Calculated properties

## yttrium gallium fluoride YGaF6 (space group R-3)
r2SCAN+rVV10 results
electron effective mass m*: 0.59 m_e

## Na2CdBr2F2 (space group I4/mmm)
r²SCAN results
electron effective mass m*: 0.41 m_e

## GaOCl (space group Pmmn)
r2SCAN+rVV10 results
electron effective mass m*: 0.37 m_e

## SnSiO4 (space group Cmcm)
r2SCAN+rVV10 results
electron effective mass m*: 0.35 m_e

## PbSbO3Cl (space group R-3)
r²SCAN results
electron effective mass m*: 0.51 m_e

## lithium lead fluoride Li2PbF6 (space group P-31m)
r2SCAN+rVV10 results
electron effective mass m*: 0.98 m_e

## SrBiO2Cl (space group Cmcm)
r2SCAN+rVV10 results
electron effective mass m*: 0.70 m_e

## scheelite-type PbWO4
r²SCAN results
electron effective mass m*: 1.11 m_e

## CdAl2O(BO3)2 (space group R32)
r2SCAN+rVV10 results
electron effective mass m*: 0.57 m_e

## CsTlSnCl6 (space group F-43m)
r2SCAN+rVV10 results
electron effective mass m*: 0.51 m_e

## CdCl2 (space group I41/amd)
r2SCAN+D4 results
electron effective mass m*: 0.42 m_e

## calcium tin oxide CaSnO3 (space group R-3)
r2SCAN+rVV10 results
electron effective mass m*: 0.39 m_e

## CsInSiO4 (space group Imm2)
r2SCAN+rVV10 results
electron effective mass m*: 0.49 m_e

## yttrium bismuth chloride YBiCl6 (space group R3)
r2SCAN+rVV10 results
electron effective mass m*: 5.80 m_e